Simulation summary

Formula, System, Theory, Remark, l = 0 component of the spin population in the atom's PAW augmentation sphere [electrons], p-orbital spin population in the atom's PAW sphere [electrons], Atomic d spin population ρd within the PAW radius [electrons]
amorphous InGaZnO4 (a-InGaZnO4), "In atom (neighbours O at 2.07, 2.08, 2.15, 2.17 and 2.18 Å; nearest metal In at 3.19 Å; 4.97 Å from the defect) at an O vacancy (charge +1; the missing O was bonded to 2 In, 1 Ga and 1 Zn; nearest metals In at 2.1 Å, In at 2.2 Å, Ga at 2.4 Å, Zn at 2.5 Å and In at 3.2 Å)", HSE06 on r2SCAN geometries, a learned potential made the glass; this form is never the stable one in HSE06, 0.002, 0.000, 0.001